Computed values

Task: estimate the r²SCAN+rVV10 result for Te-As-Se glass (32 at.% As and 26 at.% Se, balance Te) (remark: a learned potential made the glass; its conductivities tend to be high).
Answer: Cahill-Watson-Pohl minimum thermal conductivity at T = 300 K 0.24 W/m·K, κ_min (Cahill-Pohl, high-T limit) 0.24 W/m·K, longitudinal wave velocity 2.13 km s⁻¹ and transverse sound velocity v_t 1.12 km s⁻¹

Q: What does r²SCAN+rVV10 give for Te-Sb-As glass (38 at.% Sb and 22 at.% As, balance Te) (remark: a learned potential made the glass; its conductivities tend to be high)?
A: The Cahill-Watson-Pohl minimum thermal conductivity at T = 300 K is 0.26 W/m·K, the κ_min (Cahill-Pohl, high-T limit) is 0.26 W/m·K, the longitudinal wave velocity is 2.33 km s⁻¹ and the transverse sound velocity v_t is 1.22 km s⁻¹.

Q: What does r²SCAN+rVV10 give for amorphous Al50Si50 oxynitride with 8% N (remark: a learned potential made the glass)?
A: The Cahill-Watson-Pohl minimum thermal conductivity at T = 300 K is 1.3 W/m·K, the κ_min (Cahill-Pohl, high-T limit) is 1.6 W/m·K, the longitudinal wave velocity is 7.15 km s⁻¹ and the transverse sound velocity v_t is 4.11 km s⁻¹.

Q: What does r²SCAN+rVV10 give for Se-Sb-Ge glass (32 at.% Sb and 7 at.% Ge, balance Se) (remark: a learned potential made the glass; its conductivities tend to be high)?
A: The Cahill-Watson-Pohl minimum thermal conductivity at T = 300 K is 0.25 W/m·K, the κ_min (Cahill-Pohl, high-T limit) is 0.26 W/m·K, the longitudinal wave velocity is 2.20 km s⁻¹ and the transverse sound velocity v_t is 1.16 km s⁻¹.